Computed values

DFT (r2SCAN) predicts that ZrRhPdAu (Pmmm) (-1.6% uniaxial strain along [010]) has a lowest q = 0 optical phonon frequency ν<sub>opt</sub> (minus sign if imaginary) of 111.5 cm^-1.
TPSS predicts that FeSi (Pm-3m) (+2% biaxial strain in the (001) plane) (remark: doubtful) has an average electron speed at the Fermi level of 1.704 10⁵ m/s.